Simulation summary

Calculations on a defect chalcopyrite ZnGa₂S₄(110) slab (half a layer of GaS₂ termination above ZnGaS₂, from the bulk band edges) with HSE06 yield an ionization potential of 7.6 eV. With HSE06, we obtain for a N_Al center in ordered Sc₀.₁₂₅Al₀.₈₇₅N (Cm) (at (0.51, 0, 0.01), Wyckoff 2a) a transition level above valence band (+2/+1) of 1.42 eV, a transition level below conduction band (+2/+1) of 3.96 eV, a transition level above valence band (+1/0) of 1.45 eV, a transition level below conduction band (+1/0) of 3.93 eV, a transition level above valence band (0/-1) of 2.72 eV and a transition level below conduction band (0/-1) of 2.66 eV. With r²SCAN with HSE06 band edges, we obtain for Sb on Sn's site in half-Heusler HfNiSn (F-43m) (in the growth that favours it most) (remark: further charges may be stable; Its formation energy is below zero at every Fermi level, so either the crystal takes up this defect in bulk, or a competing phase that would limit it isn't listed) a formation energy with Fermi level in mid gap of -0.58 eV. Calculations on a V_O center in SrSc₂(SeO₃)₄ (P1̄) (crystallographic site 2i, (x, y, z) = (0.15, 0.65, 0.9)) with r²SCAN with HSE06 band edges (remark: further charges may be stable) yield a transition level above valence band (+2/+1) of 1.97 eV, a transition level below conduction band (+2/+1) of 3.66 eV, a transition level above valence band (+1/0) of 2.49 eV and a transition level below conduction band (+1/0) of 3.14 eV. With r2SCAN, we obtain for a CuMg₄O₅(110) slab (I4/mmm) (CuMg₄O₅ termination above CuMg₄O₅) a moment within spheres of topmost atoms (Cu) of 0.55 μB. Calculations on a MgFe₂O₄(001) slab (Cmcm) (MgO termination above O and, on the other side, O termination above Fe) with r²SCAN+U yield a mean surface energy of 1.25 J/m², a filled surface states above valence top of 0.58 eV and a mean tensile surface stress averaged over directions of -2.1 N/m. With r2SCAN, we obtain for an YTi₂Al₄(110) slab (I4/mmm) (YAl₂ termination above Al) a work function of 3.9 eV. With HSE06, we obtain for a N_Si center in Sr₃SiO (Pnma) a transition level above valence band (+1/0) of 0.41 eV and a transition level below conduction band (+1/0) of 0.30 eV. With r2SCAN, we obtain for a TiFe₂Pt(111) slab (P4/mmm) (TiFe₂Pt termination above TiFe₂Pt) a surface energy of 2.1 J/m². Calculations on a Li_Cu center in LiCuCO₃ (P2₁/c) with r²SCAN with HSE06 band edges yield a transition level above valence band (0/-2) of 2.84 eV and a transition level below conduction band (0/-2) of 0.72 eV. Calculations on a 2H-YCuO₂(101̄0) slab (CuO₂ termination above 2 Y, from the bulk band edges) with r2SCAN yield an electron affinity of 2.1 eV. With r2SCAN, we obtain for a HfZrCN(0001) slab (R3m) (half a layer of N termination above Hf and, on the other side, half a layer of N termination above Zr) a mean surface energy of 2.84 J/m² and a mean tensile surface stress averaged over directions of -1.3 N/m. With r2SCAN, we obtain for an YHf₂N₃(101̄1) slab (P3̄m1) (half a layer of Y termination above N) a tensile surface stress averaged over directions of 2.5 N/m. With r²SCAN with HSE06 band edges, we obtain for a Cr_Ga center in Rh2O3(II)-type Ga₂O₃ a zero phonon line (electron capture at charge +1) of 2.39 eV, a relaxation energy (electron capture at charge +1) of 0.97 eV, a mean phonon energy (electron capture at charge +1) of 76 meV, a lower bound on the Huang Rhys factor (electron capture at charge +1) of 12.8, a classical barrier to nonradiative capture (electron capture at charge +1) of 0.52 eV and an emission peak if radiative (electron capture at charge +1) of 1.42 eV. With HSE06, we obtain for an Oᵢ center in wolframite-type InVO₄ (P2/c) (remark: further charges may be stable) a transition level above valence band (+3/+2) of 0.63 eV, a transition level below conduction band (+3/+2) of 2.41 eV, a transition level above valence band (+2/0) of 1.13 eV, a transition level below conduction band (+2/0) of 1.90 eV, a transition level above valence band (0/-2) of 2.54 eV and a transition level below conduction band (0/-2) of 0.50 eV. Calculations on a Ta_W center in tetragonal BaWO₄ with HSE06 (remark: further charges may be stable) yield a transition level above valence band (+1/-1) of 1.66 eV and a transition level below conduction band (+1/-1) of 4.65 eV. Calculations on an Y₅Si₃C(0001) slab (P6₃/mcm) (half a layer of Y₂C termination above Y₃Si₃) with r2SCAN yield a work function of 2.5 eV. With HSE06, we obtain for a Cu₂MgSnTe₄(001) slab (I4̄2m) (half a layer of Cu termination above 2 Te, from the bulk band edges) an ionization potential of 5.1 eV. Calculations on an YAgW₂O₈(010) slab (C2/m) (Y termination above 2 O and W) with r2SCAN yield an outer atoms move out from slab middle (Y) of -0.60 Å. Calculations on Nb on W's site in Y2WO6 (P212121) with HSE06 yield a transition level above valence band (0/-1) of 1.18 eV and a transition level below conduction band (0/-1) of 3.80 eV. With r2SCAN, we obtain for the (010) surface of Mo2N (Pmmn) (ending in Mo2N over Mo2N) a surface energy of 2.7 J/m². Calculations on a dilute Ti dopant in Ir₂Si (Pnma) with r2SCAN (remark: it replaces Si) yield a heat of solution at saturation of 0.86 eV and a change of volume of 2.8 Å³ per solute atom. Calculations on a Li_Be center in BeZnGe₂As₄ (I4̄) with r²SCAN with HSE06 band edges yield a transition level above valence band (0/-1) of 0.03 eV and a transition level below conduction band (0/-1) of 1.28 eV. Calculations on a random solid solution of WS₁.₈₇₂O₀.₁₂₈ (R3m) with r²SCAN+rVV10 yield a mean nearest neighbour distances (W–S) of 2.41 Å and a mean nearest neighbour distances (W–O) of 2.07 Å. Calculations on a F_O center in Ni₂Sc₂O₇ (Fd3̄m) (48f (0.34, 0.12, 0.12)) with r²SCAN with HSE06 band edges (remark: further charges may be stable) yield a transition level above valence band (+1/0) of 1.63 eV and a transition level below conduction band (+1/0) of 0.37 eV. With r²SCAN+U, we obtain for a random alloy of V2.25Ti0.75O5 (P-1) (remark: The cell didn't keep the structure that is given, since the atoms of one kind of site moved 0.08 Å together, so its values are those of a distorted form) a mixing energy of -38.8 meV/atom, an interaction parameter of -0.551 eV per shared site, a net spin moment of 0.53 μB/atom, a density of 4.57 g/cm³ and a volume above Vegard's law of 0.2 %. Calculations on a Cr_Mg center in ordered Mg₀.₂₅Zn₀.₇₅Se (P4̄3m) with HSE06 yield a transition level above valence band (+1/0) of 0.61 eV, a transition level below conduction band (+1/0) of 2.02 eV, a transition level above valence band (0/-1) of 2.33 eV and a transition level below conduction band (0/-1) of 0.30 eV. Calculations on a Li_Mg center in Mg₃Se₂S (Cc) (4a site (0.02, 0.42, 0.01), most favorable growth conditions for the defect) with r²SCAN+rVV10 with HSE06 band edges (remark: further charges may be stable) yield a formation energy with Fermi level in mid gap of 0.35 eV. With r²SCAN with HSE06 band edges, we obtain for a V_As center in YZnAsO (P4/nmm) (remark: further charges may be stable) a unpaired electrons (charge +1) of 0.00, a unpaired electrons (charge -1) of 0.00, a unpaired electrons (charge -2) of 1 and a unpaired electrons (charge -3) of 0.00. With HSE06, we obtain for the (N_O + Hᵢ) complex in hexagonal La₂O₃ (P3̄m1) (remark: the host may rearrange around N_O–H_i(+6); N_O–H_i(+6) may not be converged; N_O–H_i(+5) may not be converged) a transition level above valence band (+6/+5) of 0.92 eV and a transition level below conduction band (+6/+5) of 4.39 eV. Calculations on interstitial nickel (Niᵢ) diffusion in rhombohedral LaAlO₃ (+2 charge state) with r2SCAN (remark: At the highest saddle the closed shell isn't the lowest electronic state; If the spin changes on the way, to 2 unpaired electrons, the barrier in r2SCAN could be as low as 2.36 eV; If the spin changes on the way, to 2 unpaired electrons, the barrier in HSE06 could be as low as 2.08 eV; this method missed its lab check) yield a migration barrier (along [1 2 -1]) of 3.05 eV. With r2SCAN, we obtain for a ScSnTaO₆(102) slab (P4₂nm) (O termination above Sn and, on the other side, O termination above Sc) a mean surface energy of 1.55 J/m² and a mean tensile surface stress averaged over directions of 0.0 N/m.